Computed values

Crystal	Symmetry	System	Theory	Remark	Relative volume variation [%]
Al2NiRh	P4/mmm	at p = 6 GPa	DFT-PBE	-	-3.135
NiIrRu2Si8	R3m	at p = 5 GPa	DFT-PBE	-	-2.983
Ga2In2N3As	P3m1	at p = 1 GPa	r2SCAN+D3(BJ)	-	-1.533
VLaO2S	P4/mmm	at p = 8 GPa	DFT-PBEsol	-	-5.389
TiCs2Cl3Br3	R3m	at p = 1.5 GPa	DFT-PBEsol	-	-9.159
Fe2RuBiO6	R3	at p = 2.5 GPa	DFT-PBEsol	not the ground state	-3.047
PbSiP2	R3m	at p = 2 GPa	PBE+D3(BJ)	doubtful: the k-mesh, or the interpolation on it, may be too coarse	-5.283
strontium bromide iodide	P4/nmm	at p = 1 GPa	DFT-PBE	-	-3.687
titanium dioxide	P42/nmc	at p = 8 GPa	DFT-PBEsol	-	-4.385
ZrAl2BaO6	P4/mmm	at p = 10 GPa	DFT-PBEsol	-	-4.395
WReS4	P-6m2	at 4.5 GPa	rev-vdW-DF2	-	-7.416
HfSi3C2Ge2	P3m1	at p = 3 GPa	DFT-PBE	-	-2.386